Calculated properties

| compound | space group | system | method | result |
|---|---|---|---|---|
| ZnHfO$_3$ | R$\bar{3}$, rhombohedral | - | r²SCAN+D3(BJ) | ε(0) 19.0 |
| Zn2GaPN4 | I-4 | +3% biaxial strain in the (001) plane, other dimensions held | HSE | computed E$_g$^dir 3.969 eV; strain energy per atom 24.30 meV/atom; mean in-plane stress σ$_∥$ (positive = tensile) 11.44 GPa |
| NbMo$_3$ | Fm$\bar{3}$m, cubic | - | PET-OMat-S (machine-learned potential) | bulk modulus B 230 GPa |
| ReRh$_2$ | Cmcm, orthorhombic | (010) in-plane biaxial strain of +2% | r²SCAN | mean density of states in a window of roughly ±0.2 eV centred on E$_F$ 0.638 states/eV per atom; strain energy per atom 21.90 meV/atom; mean in-plane stress σ$_∥$ (positive = tensile) 12.11 GPa |